First-principles data

DD-PBE0 on HSE06 geometries run on rutile TiO2 in P42/mnm, F on O's site, charge 0, spin 1/2, about Cs symmetry, nucleus: Ti with 6 O at 1.88 to 2.01 Å, 2.84 Å from the atom with the most spin (remark: hardly checked against measurements for such a metal; the orbital term is left out, and may be large) finished: axial ⁴⁷Ti hyperfine coupling b (A∥ = a + 2b) = -2.14 MHz
HSE06 run on β-trisilicon tetranitride in P6_3/m, No. 176, Ti interstitial defect, charge +2, spin 1, about S6 symmetry, nucleus: Ti with 6 N at 2.39 Å, part of the defect and with the most spin (remark: transition-metal guests' couplings missed their lab check; the orbital term is left out, and may be large) finished: axial ⁴⁷Ti hyperfine coupling b (A∥ = a + 2b) = -0.32 MHz
HSE06 run on monoclinic hafnium(IV) oxide in P2_1/c, No. 14, defect pair of Ti on the Hf site and an O-site vacancy, charge -1, spin 1/2, on the O site with 3 Hf at a mean 2.08 Å, about C1 symmetry, nucleus: Ti with 6 O at 2.04 to 2.41 Å, part of the defect and with the most spin (remark: transition-metal guests' couplings missed their lab check; the orbital term is left out, and may be large) finished: axial ⁴⁷Ti hyperfine coupling b (A∥ = a + 2b) = 15.2 MHz